Computed values

NiPd4Al5 (P4/mmm), on the lattice of NiCu4Al5 / DFT-PBEsol / resistivity ρ at 300 K: 6.3 micro-ohm cm
trigonal TaV3Si2C2 (#156) / DFT (r2SCAN) / resistivity ρ at 300 K: 28.5 micro-ohm cm
tetragonal AgCd (#123) / DFT (r2SCAN) / resistivity ρ at 300 K: 4.1 micro-ohm cm [experiment: AgCd (Pm-3m): resistivity = 6.6 μΩ cm (298 K)]
orthorhombic RhPt3 (#47) / DFT-PBEsol / resistivity ρ at 300 K: 9.7 micro-ohm cm